Relaxed structures from a DFT study of these cases:
- HfCl4 adsorbed on a full inhibitor layer of (dimethylamino)trimethylsilane (bound by SiMe3(NMe2) + H* → SiC3H9* + C2H7N; 3.3 per nm²) on Si0.5Ge0.5(100), with OH on each dimer's Si and H on its Ge, on alternate sides of the row
- the reaction O-[C3H9Si]* + HfCl4 → O-HfCl3* + [C3H9Si]Cl at a full inhibitor layer of (dimethylamino)trimethylsilane (bound by SiMe3(NMe2) + H* → SiC3H9* + C2H7N; 3.3 per nm²) on Si0.5Ge0.5(100), with OH on each dimer's Si and H on its Ge, on alternate sides of the row
- HfCl4 adsorbed on a full inhibitor layer of (dimethylamino)trimethylsilane (bound by SiMe3(NMe2) + H* → SiC3H9* + C2H7N; 3.3 per nm²), less one molecule per cell, on Si0.5Ge0.5(100), with OH on each dimer's Si and H on its Ge, on alternate sides of the row
- the reaction O-H* + HfCl4 → O-HfCl3* + HCl at a full inhibitor layer of (dimethylamino)trimethylsilane (bound by SiMe3(NMe2) + H* → SiC3H9* + C2H7N; 3.3 per nm²), less one molecule per cell, on Si0.5Ge0.5(100), with OH on each dimer's Si and H on its Ge, on alternate sides of the row
- the reaction O-[C3H9Si]* + HfCl4 → O-HfCl3* + [C3H9Si]Cl at a full inhibitor layer of (dimethylamino)trimethylsilane (bound by SiMe3(NMe2) + H* → SiC3H9* + C2H7N; 3.3 per nm²), less one molecule per cell, on Si0.5Ge0.5(100), with OH on each dimer's Si and H on its Ge, on alternate sides of the row

They can include metastable forms and reference structures, such as a clean host or a free molecule. Learned potentials proposed many of the starting structures, and made any amorphous part.

A slab (C9Ge28H48O4Si31), relaxed in r2SCAN+rVV10 with the first 32 atoms held:
120
Lattice="11.0667 0 0 0 11.0667 0 0 0 27.5" pbc="T T F"
H 3.598 0.842 6.015
H 9.121 0.841 6.005
H 4.704 1.916 6.021
H 10.257 1.954 6.036
H 0.807 3.582 6.037
H 6.372 3.599 6.016
H 1.93 4.685 6.029
H 7.483 4.721 6.046
H 9.133 6.326 6.044
H 3.584 6.371 6
H 4.724 7.489 6.036
H 10.237 7.505 6.044
H 0.831 9.102 6.049
H 6.342 9.119 6.042
H 1.928 10.234 6.016
H 7.467 10.225 6.018
Ge 2.767 0 6.959
Ge 8.3 0 6.959
Si 0 2.767 6.959
Ge 5.533 2.767 6.959
Ge 2.767 5.533 6.959
Si 8.3 5.533 6.959
Si 0 8.3 6.959
Si 5.533 8.3 6.959
Si 1.383 1.383 8.343
Ge 6.917 1.383 8.343
Si 4.15 4.15 8.343
Ge 9.683 4.15 8.343
Si 1.383 6.917 8.343
Si 6.917 6.917 8.343
Ge 4.15 9.683 8.343
Ge 9.683 9.683 8.343
Si 2.718 2.81 9.675
Si 0.049 5.513 9.702
Ge 5.536 5.529 9.724
Ge 2.752 8.277 9.74
Si 8.26 8.305 9.686
Si 5.545 11.054 9.712
Ge 0.004 0.042 9.767
Ge 8.337 2.737 9.784
Ge 4.107 1.386 10.985
Ge 9.67 6.905 10.986
Si 1.355 4.124 11.137
Si 6.945 4.158 11.06
Si 1.4 9.693 11.068
Si 9.724 1.406 11.23
Ge 4.151 6.911 11.215
Ge 6.911 9.678 11.155
Ge 5.532 2.777 12.359
Si 8.297 5.54 12.357
Ge 11.059 8.314 12.385
Si 2.767 11.057 12.369
Ge 8.349 0.002 12.624
Si 0.032 2.769 12.603
Ge 2.711 5.483 12.614
Si 5.534 8.314 12.6
Si 1.446 1.278 13.846
Si 6.976 6.856 13.787
Si 4.108 9.767 13.825
Ge 6.832 1.437 13.921
Ge 4.214 4.076 13.938
Ge 9.639 4.258 13.896
Si 9.78 9.625 13.914
Ge 1.278 6.959 13.963
Si 5.021 0.44 15.122
Ge 3.278 2.151 15.127
Ge 7.721 3.364 15.129
Si 6.036 5.136 15.09
Ge 8.751 7.811 15.081
Ge 2.304 8.852 15.098
Si 0.542 10.542 15.105
Si 10.498 6.083 15.222
H 10.622 2.638 16.099
H 2.898 5.302 16.162
H 8.365 0.354 16.506
H 8.247 8.208 16.481
H 2.893 2.471 16.58
H 8.043 3.039 16.597
O 5.715 5.682 16.599
H 2.7 8.564 16.557
O 5.371 0.024 16.689
O 0.254 10.84 16.692
O 10.828 5.72 16.785
H 6.302 11.059 16.934
C 10.791 2.509 17.171
C 2.937 5.44 17.247
H 0.76 2.793 17.371
H 2.459 6.398 17.459
C 8.663 0.308 17.56
Si 10.475 0.761 17.704
H 10.14 3.22 17.679
H 2.32 4.655 17.684
H 5.043 2.942 17.894
Si 4.695 5.404 17.875
H 7.947 6.188 17.893
H 10.108 8.567 17.867
H 8.483 10.361 17.927
H 8.034 1.003 18.124
Si 10.402 6.139 18.332
H 0.668 8.229 18.445
H 8.456 4.614 18.49
C 5.123 3.752 18.625
C 8.614 5.69 18.6
H 4.79 7.754 18.603
C 10.682 7.963 18.572
H 6.145 3.755 19.012
C 4.965 6.789 19.087
C 0.032 0.503 19.434
H 0.408 4.146 19.407
H 1.103 0.715 19.485
H 4.45 3.511 19.452
H 5.98 6.789 19.488
C 0.374 5.222 19.582
H 1.398 5.594 19.618
H 8.301 5.967 19.611
H 10.384 8.255 19.584
H 10.942 10.546 19.776
H 4.271 6.709 19.928
H 10.592 1.174 20.132
H 10.998 5.38 20.571

A slab (C9Cl4Ge28H48HfO4Si31), relaxed in r2SCAN+rVV10 with the first 32 atoms held:
125
Lattice="11.0667 0 0 0 11.0667 0 0 0 30" pbc="T T F"
H 3.598 0.842 6.015
H 9.121 0.841 6.005
H 4.704 1.916 6.021
H 10.257 1.954 6.036
H 0.807 3.582 6.037
H 6.372 3.599 6.017
H 1.93 4.685 6.029
H 7.483 4.721 6.046
H 9.133 6.326 6.044
H 3.584 6.371 6
H 4.724 7.489 6.036
H 10.237 7.505 6.044
H 0.831 9.102 6.049
H 6.342 9.119 6.042
H 1.928 10.234 6.017
H 7.467 10.225 6.018
Ge 2.767 0 6.959
Ge 8.3 0 6.959
Si 0 2.767 6.959
Ge 5.533 2.767 6.959
Ge 2.767 5.533 6.959
Si 8.3 5.533 6.959
Si 0 8.3 6.959
Si 5.533 8.3 6.959
Si 1.383 1.383 8.343
Ge 6.917 1.383 8.343
Si 4.15 4.15 8.343
Ge 9.683 4.15 8.343
Si 1.383 6.917 8.343
Si 6.917 6.917 8.343
Ge 4.15 9.683 8.343
Ge 9.683 9.683 8.343
Si 2.723 2.809 9.673
Si 0.048 5.515 9.702
Ge 5.542 5.523 9.729
Ge 2.756 8.276 9.731
Si 8.258 8.309 9.686
Si 5.546 11.055 9.716
Ge 11.061 0.043 9.767
Ge 8.332 2.738 9.781
Ge 4.115 1.392 10.992
Ge 9.665 6.908 10.985
Si 1.36 4.123 11.128
Si 6.946 4.147 11.076
Si 1.4 9.691 11.05
Si 9.7 1.401 11.231
Ge 4.163 6.924 11.208
Ge 6.916 9.684 11.163
Si 2.76 11.056 12.349
Ge 5.543 2.761 12.395
Si 8.296 5.542 12.361
Ge 11.063 8.319 12.372
Si 0.018 2.765 12.573
Ge 2.728 5.492 12.587
Si 5.543 8.322 12.61
Ge 8.332 0.006 12.663
Si 1.418 1.273 13.802
Si 6.986 6.863 13.806
Si 4.095 9.773 13.816
Ge 4.231 4.118 13.93
Ge 9.648 4.247 13.876
Ge 1.294 6.953 13.928
Si 9.804 9.631 13.916
Ge 6.809 1.422 14.015
Si 4.886 0.482 15.148
Ge 3.203 2.225 15.057
Ge 7.747 3.376 15.144
Si 6.057 5.15 15.124
Ge 8.816 7.78 15.05
Ge 2.305 8.837 15.08
Si 0.563 10.548 15.116
Si 10.547 6.048 15.199
H 8.44 0.297 16.173
H 10.685 2.723 16.251
H 2.911 4.956 16.393
H 2.793 2.517 16.499
H 8.389 8.148 16.479
H 2.728 8.516 16.522
H 8.149 3.087 16.593
O 5.738 5.678 16.646
O 0.318 10.872 16.701
O 4.968 0.085 16.765
O 10.897 5.692 16.756
C 8.639 0.25 17.248
H 6.873 9.253 17.157
C 10.789 2.491 17.315
H 5.347 2.611 17.33
C 3.086 5.152 17.452
H 0.752 2.716 17.599
H 8.499 10.285 17.586
Si 10.4 0.714 17.678
H 2.747 6.173 17.652
H 7.906 0.875 17.761
H 8.038 6.073 17.825
H 10.131 3.172 17.857
Si 4.883 5.01 17.914
Cl 6.074 8.594 17.93
H 10.01 8.592 17.899
H 2.452 4.471 18.018
H 0.673 8.313 18.055
C 5.556 3.292 18.159
H 6.64 3.355 18.277
Si 10.496 6.182 18.297
C 10.762 8.016 18.439
C 8.714 5.747 18.619
Hf 4.486 10.817 18.597
H 8.577 4.671 18.752
Cl 2.891 1.391 19.073
H 5.149 2.861 19.073
Cl 3.133 9.025 19.31
H 0.568 4.264 19.448
C 10.711 0.292 19.467
C 5.16 5.9 19.522
H 8.396 6.233 19.546
H 10.723 8.32 19.489
C 0.465 5.339 19.597
H 4.698 6.885 19.565
H 0.558 10.773 19.581
H 1.462 5.774 19.684
H 6.215 5.989 19.782
H 9.884 10.783 19.886
Cl 6.188 0.247 20.113
H 10.826 1.199 20.065
H 4.682 5.295 20.301
H 11.027 5.489 20.557

A slab (C9Cl3Ge28H47HfO4Si31), relaxed in r2SCAN+rVV10 with the first 32 atoms held:
123
Lattice="11.0667 0 0 0 11.0667 0 0 0 30" pbc="T T F"
H 3.598 0.842 6.015
H 9.121 0.841 6.005
H 4.704 1.916 6.021
H 10.257 1.954 6.036
H 0.807 3.582 6.037
H 6.372 3.599 6.017
H 1.93 4.685 6.029
H 7.483 4.721 6.046
H 9.133 6.326 6.044
H 3.584 6.371 6
H 4.724 7.489 6.036
H 10.237 7.505 6.044
H 0.831 9.102 6.049
H 6.342 9.119 6.042
H 1.928 10.234 6.017
H 7.467 10.225 6.018
Ge 2.767 0 6.959
Ge 8.3 0 6.959
Si 0 2.767 6.959
Ge 5.533 2.767 6.959
Ge 2.767 5.533 6.959
Si 8.3 5.533 6.959
Si 0 8.3 6.959
Si 5.533 8.3 6.959
Si 1.383 1.383 8.343
Ge 6.917 1.383 8.343
Si 4.15 4.15 8.343
Ge 9.683 4.15 8.343
Si 1.383 6.917 8.343
Si 6.917 6.917 8.343
Ge 4.15 9.683 8.343
Ge 9.683 9.683 8.343
Si 2.723 2.808 9.673
Si 0.049 5.515 9.701
Ge 5.541 5.525 9.729
Ge 2.753 8.277 9.736
Si 8.257 8.309 9.684
Si 5.546 11.056 9.716
Ge 11.064 0.044 9.768
Ge 8.333 2.737 9.784
Ge 4.113 1.393 10.993
Ge 9.665 6.908 10.979
Si 1.362 4.122 11.129
Si 6.946 4.151 11.073
Si 1.397 9.692 11.059
Si 9.705 1.4 11.233
Ge 4.159 6.92 11.211
Ge 6.915 9.683 11.16
Ge 5.536 2.772 12.39
Si 8.303 5.542 12.356
Ge 11.048 8.322 12.374
Si 2.764 11.054 12.356
Si 0.025 2.765 12.578
Ge 2.722 5.489 12.595
Si 5.545 8.318 12.605
Ge 8.339 11.065 12.655
Si 1.423 1.269 13.814
Si 6.994 6.865 13.796
Si 4.098 9.763 13.82
Ge 4.226 4.116 13.946
Ge 9.657 4.255 13.878
Ge 1.278 6.955 13.923
Si 9.789 9.62 13.931
Ge 6.821 1.43 13.983
Si 4.932 0.469 15.127
Ge 3.22 2.203 15.074
Ge 7.753 3.374 15.125
Si 6.073 5.148 15.108
Ge 8.781 7.79 15.094
Ge 2.297 8.83 15.073
Si 0.557 10.541 15.117
Si 10.536 6.064 15.212
H 8.492 0.381 16.031
H 10.733 2.731 16.263
H 2.818 2.494 16.525
H 2.958 5.009 16.522
H 8.271 8.169 16.494
H 2.7 8.491 16.512
H 8.14 3.097 16.582
O 5.808 5.666 16.645
O 5.105 0.067 16.744
O 0.321 10.862 16.706
O 10.93 5.695 16.76
C 8.621 0.289 17.114
C 10.799 2.478 17.325
H 5.203 2.629 17.324
H 8.366 10.33 17.394
Si 10.359 0.701 17.642
H 7.894 0.951 17.586
H 0.758 2.679 17.643
C 3.176 5.223 17.571
H 8.06 6.146 17.801
H 2.845 6.247 17.768
H 10.199 8.612 17.793
H 10.139 3.163 17.858
Si 4.987 5.042 17.947
C 5.502 3.255 18.17
H 2.565 4.548 18.171
H 0.804 8.262 18.219
H 6.584 3.181 18.292
Si 10.515 6.189 18.296
C 10.832 8.014 18.45
C 8.723 5.784 18.589
Hf 4.644 11.023 18.586
H 8.569 4.705 18.682
Cl 3.853 8.886 19.001
H 5.034 2.884 19.085
Cl 2.84 1.285 19.223
H 5.84 6.94 19.306
C 10.584 0.264 19.441
H 0.538 4.247 19.451
C 5.465 5.937 19.508
H 8.398 6.24 19.527
H 10.641 8.338 19.477
C 0.438 5.32 19.615
H 0.46 10.808 19.609
H 1.435 5.745 19.737
H 9.774 10.691 19.794
Cl 6.472 0.228 19.999
H 10.591 1.166 20.058
H 6.238 5.391 20.05
H 4.599 6.036 20.167
H 10.973 5.459 20.561

A slab (C9Ge28H48O4Si31), relaxed in r2SCAN+rVV10 with the first 32 atoms held:
120
Lattice="11.0667 0 0 0 11.0667 0 0 0 27.5" pbc="T T F"
H 3.598 0.842 6.015
H 9.121 0.841 6.005
H 4.704 1.916 6.021
H 10.257 1.954 6.036
H 0.807 3.582 6.037
H 6.372 3.599 6.016
H 1.93 4.685 6.029
H 7.483 4.721 6.046
H 9.133 6.326 6.044
H 3.584 6.371 6
H 4.724 7.489 6.036
H 10.237 7.505 6.044
H 0.831 9.102 6.049
H 6.342 9.119 6.042
H 1.928 10.234 6.016
H 7.467 10.225 6.018
Ge 2.767 0 6.959
Ge 8.3 0 6.959
Si 0 2.767 6.959
Ge 5.533 2.767 6.959
Ge 2.767 5.533 6.959
Si 8.3 5.533 6.959
Si 0 8.3 6.959
Si 5.533 8.3 6.959
Si 1.383 1.383 8.343
Ge 6.917 1.383 8.343
Si 4.15 4.15 8.343
Ge 9.683 4.15 8.343
Si 1.383 6.917 8.343
Si 6.917 6.917 8.343
Ge 4.15 9.683 8.343
Ge 9.683 9.683 8.343
Si 2.72 2.81 9.671
Si 0.048 5.514 9.703
Ge 5.539 5.529 9.726
Ge 2.754 8.277 9.741
Si 8.258 8.302 9.683
Si 5.544 11.05 9.713
Ge 0.003 0.043 9.765
Ge 8.335 2.74 9.786
Ge 4.109 1.389 10.983
Ge 9.659 6.901 10.987
Si 1.364 4.128 11.132
Si 6.942 4.158 11.07
Si 1.401 9.697 11.065
Si 9.722 1.405 11.227
Ge 4.157 6.913 11.218
Ge 6.907 9.666 11.155
Ge 5.531 2.772 12.367
Si 8.289 5.541 12.374
Ge 11.05 8.318 12.369
Si 2.767 11.064 12.367
Si 0.04 2.774 12.586
Ge 2.722 5.486 12.614
Si 5.541 8.303 12.621
Ge 8.341 11.06 12.61
Si 1.447 1.295 13.838
Si 6.972 6.84 13.841
Si 4.103 9.77 13.825
Ge 6.826 1.407 13.916
Ge 9.656 4.25 13.883
Ge 1.272 6.965 13.938
Si 9.773 9.626 13.9
Ge 4.225 4.085 13.953
Si 4.995 0.452 15.131
Ge 3.272 2.173 15.132
Ge 7.772 3.3 15.109
Si 6.091 5.047 15.122
Ge 8.777 7.807 15.09
Ge 2.266 8.879 15.065
Si 0.521 10.568 15.081
Si 10.516 6.071 15.211
H 3.002 6.035 16.047
H 10.622 2.604 16.11
H 8.325 8.222 16.503
H 2.618 8.619 16.537
H 2.895 2.48 16.591
H 8.081 2.986 16.579
H 5.231 8.288 16.562
O 5.314 0.109 16.718
O 5.851 5.377 16.71
O 0.254 10.844 16.67
H 8.311 0.316 16.8
O 10.868 5.696 16.766
H 5.575 10.275 16.941
C 3.088 5.842 17.12
C 10.806 2.512 17.184
H 2.806 4.8 17.287
H 0.761 2.85 17.368
H 2.352 6.477 17.612
C 5.256 7.987 17.616
H 10.127 3.206 17.677
Si 4.815 6.172 17.717
C 8.757 0.279 17.798
Si 10.557 0.762 17.754
H 10.382 8.552 17.832
H 8.057 6.351 17.985
H 6.265 8.159 18.001
H 4.553 8.613 18.17
H 8.638 10.327 18.177
Si 10.509 6.117 18.329
H 8.168 0.944 18.434
H 8.451 4.728 18.531
H 0.886 8.144 18.505
C 10.884 7.926 18.573
C 8.706 5.784 18.656
H 1.372 0.744 19.343
C 0.305 0.515 19.409
H 1.535 5.217 19.359
C 5.041 5.517 19.44
H 0.217 4.054 19.501
H 4.857 4.44 19.466
C 0.462 5.116 19.527
H 10.543 8.245 19.563
H 8.458 6.066 19.683
H 6.051 5.695 19.812
H 0.201 10.555 19.763
H 4.337 5.993 20.128
H 10.935 1.177 20.161
H 0.252 5.477 20.539

A slab (C9Cl4Ge28H48HfO4Si31), relaxed in r2SCAN+rVV10 with the first 32 atoms held:
125
Lattice="11.0667 0 0 0 11.0667 0 0 0 30" pbc="T T F"
H 3.598 0.842 6.015
H 9.121 0.841 6.005
H 4.704 1.916 6.021
H 10.257 1.954 6.036
H 0.807 3.582 6.037
H 6.372 3.599 6.017
H 1.93 4.685 6.029
H 7.483 4.721 6.046
H 9.133 6.326 6.044
H 3.584 6.371 6
H 4.724 7.489 6.036
H 10.237 7.505 6.044
H 0.831 9.102 6.049
H 6.342 9.119 6.042
H 1.928 10.234 6.017
H 7.467 10.225 6.018
Ge 2.767 0 6.959
Ge 8.3 0 6.959
Si 0 2.767 6.959
Ge 5.533 2.767 6.959
Ge 2.767 5.533 6.959
Si 8.3 5.533 6.959
Si 0 8.3 6.959
Si 5.533 8.3 6.959
Si 1.383 1.383 8.343
Ge 6.917 1.383 8.343
Si 4.15 4.15 8.343
Ge 9.683 4.15 8.343
Si 1.383 6.917 8.343
Si 6.917 6.917 8.343
Ge 4.15 9.683 8.343
Ge 9.683 9.683 8.343
Si 2.72 2.802 9.667
Si 0.045 5.518 9.716
Ge 5.537 5.53 9.716
Ge 2.747 8.278 9.736
Si 8.262 8.307 9.681
Si 5.554 11.052 9.723
Ge -0.001 0.044 9.765
Ge 8.339 2.732 9.786
Ge 4.105 1.387 10.989
Ge 9.663 6.928 11.002
Si 1.352 4.095 11.131
Si 6.947 4.162 11.051
Si 1.391 9.693 11.062
Si 9.718 1.395 11.239
Ge 4.155 6.915 11.199
Ge 6.949 9.686 11.168
Ge 5.533 2.789 12.349
Si 8.295 5.539 12.355
Ge 11.035 8.362 12.411
Si 2.757 11.047 12.361
Si 0.031 2.735 12.615
Ge 2.714 5.465 12.568
Si 5.556 8.313 12.571
Ge 8.389 11.064 12.69
Si 6.978 6.864 13.783
Si 4.13 9.759 13.776
Si 1.444 1.234 13.875
Ge 6.821 1.444 13.914
Ge 4.212 4.097 13.921
Ge 9.636 4.237 13.882
Ge 1.255 6.915 13.879
Si 9.849 9.666 14.062
Ge 2.378 8.72 14.996
Si 4.994 0.456 15.083
Ge 3.256 2.179 15.087
Ge 7.7 3.383 15.105
Si 6.019 5.162 15.092
Ge 8.753 7.806 15.08
Si 10.49 6.07 15.181
Si 0.728 10.486 15.29
H 10.66 2.015 16.289
H 2.825 5.184 16.302
H 2.827 8.242 16.372
H 2.799 2.498 16.514
H 8.254 8.155 16.489
O 5.485 0.075 16.604
H 7.795 0.663 16.592
H 8.045 3.091 16.579
O 5.688 5.679 16.609
O 10.805 5.701 16.755
O 0.814 10.75 16.942
H 9.114 10.638 17.028
H 10.339 3.521 17.144
H 4.857 10.671 17.175
C 10.603 2.473 17.28
C 8.388 0.287 17.423
C 2.965 5.333 17.376
H 10.508 8.637 17.401
H 4.721 2.655 17.539
H 2.606 6.338 17.612
H 0.533 2.44 17.719
H 2.323 4.612 17.884
Si 4.749 5.138 17.877
H 8.096 5.564 17.875
H 6.278 3.226 18.103
H 1.012 8.119 18.087
H 7.708 10.822 18.09
C 5.203 3.364 18.211
C 10.989 8.11 18.225
Si 9.321 1.612 18.304
Si 10.445 6.318 18.252
Cl 3.619 9.514 18.424
H 8.127 7.205 18.481
C 8.608 6.23 18.575
Hf 1.521 10.577 18.783
H 8.023 3.599 19.019
H 5.193 7.243 19.1
H 4.932 3.075 19.229
H 10.707 8.572 19.174
Cl 2.431 1.595 19.291
H 0.271 4.313 19.43
C 5.13 6.186 19.363
C 8.445 2.723 19.506
C 0.296 5.395 19.58
H 1.341 5.698 19.648
H 8.42 5.867 19.587
Cl 10.326 0.363 19.779
H 6.068 5.894 19.836
H 7.644 2.197 20.028
H 4.336 6.081 20.108
H 9.166 3.073 20.249
H 10.896 5.609 20.545
Cl 1.433 9.446 20.901

A slab (C6Cl3Ge28H39HfO4Si30), relaxed in r2SCAN+rVV10 with the first 32 atoms held:
111
Lattice="11.0667 0 0 0 11.0667 0 0 0 30" pbc="T T F"
H 3.598 0.842 6.015
H 9.121 0.841 6.005
H 4.704 1.916 6.021
H 10.257 1.954 6.036
H 0.807 3.582 6.037
H 6.372 3.599 6.017
H 1.93 4.685 6.029
H 7.483 4.721 6.046
H 9.133 6.326 6.044
H 3.584 6.371 6
H 4.724 7.489 6.036
H 10.237 7.505 6.044
H 0.831 9.102 6.049
H 6.342 9.119 6.042
H 1.928 10.234 6.017
H 7.467 10.225 6.018
Ge 2.767 0 6.959
Ge 8.3 0 6.959
Si 0 2.767 6.959
Ge 5.533 2.767 6.959
Ge 2.767 5.533 6.959
Si 8.3 5.533 6.959
Si 0 8.3 6.959
Si 5.533 8.3 6.959
Si 1.383 1.383 8.343
Ge 6.917 1.383 8.343
Si 4.15 4.15 8.343
Ge 9.683 4.15 8.343
Si 1.383 6.917 8.343
Si 6.917 6.917 8.343
Ge 4.15 9.683 8.343
Ge 9.683 9.683 8.343
Si 2.721 2.811 9.673
Si 0.05 5.514 9.701
Ge 5.539 5.528 9.728
Ge 2.756 8.276 9.74
Si 8.257 8.301 9.685
Si 5.544 11.051 9.712
Ge 0.002 0.045 9.765
Ge 8.332 2.742 9.784
Ge 4.115 1.394 10.984
Ge 9.658 6.893 10.985
Si 1.37 4.136 11.134
Si 6.941 4.156 11.074
Si 1.404 9.698 11.06
Si 9.718 1.408 11.224
Ge 4.156 6.913 11.22
Ge 6.9 9.663 11.154
Ge 5.529 2.775 12.38
Si 8.295 5.531 12.378
Ge 11.055 8.313 12.357
Si 2.775 11.062 12.36
Ge 8.326 0 12.603
Si 0.037 2.782 12.576
Ge 2.728 5.49 12.628
Si 5.534 8.301 12.627
Si 1.455 1.31 13.81
Si 6.968 6.827 13.833
Si 4.104 9.781 13.837
Ge 6.825 1.411 13.93
Ge 9.663 4.242 13.897
Ge 1.271 6.976 13.946
Si 9.755 9.616 13.868
Ge 4.229 4.088 13.976
Si 0.498 10.587 15.009
Si 4.99 0.465 15.15
Ge 3.252 2.177 15.147
Ge 7.795 3.283 15.136
Si 6.111 5.04 15.144
Ge 8.765 7.804 15.075
Ge 2.257 8.901 15.075
Si 10.515 6.075 15.213
H 3.041 6.123 16.077
H 8.289 8.238 16.472
H 2.816 2.486 16.59
H 8.133 2.95 16.594
H 5.278 8.335 16.614
H 2.607 8.66 16.551
O 0.119 10.97 16.584
O 5.271 0.144 16.745
O 5.886 5.395 16.723
O 10.865 5.717 16.771
H 5.862 10.49 16.984
C 3.133 5.882 17.14
H 2.856 4.833 17.264
H 10.178 8.622 17.606
Si 4.86 6.196 17.746
H 2.397 6.488 17.669
C 5.313 8.005 17.658
H 8.094 6.322 17.975
H 6.326 8.167 18.036
H 0.807 8.377 18.099
Cl 10.509 2.679 18.189
H 4.627 8.635 18.229
Hf 10.563 0.374 18.297
Si 10.551 6.277 18.303
C 10.834 8.129 18.328
Cl 8.342 10.768 18.595
C 8.777 5.921 18.727
H 8.587 4.848 18.804
H 1.227 4.681 19.087
H 10.605 8.496 19.333
H 4.88 4.44 19.471
C 0.652 5.491 19.532
C 5.091 5.511 19.455
H 8.525 6.378 19.689
H 6.11 5.659 19.814
H 1.358 6.224 19.929
Cl 1.009 10.97 20.007
H 4.41 5.996 20.16
H 0.097 5.074 20.375
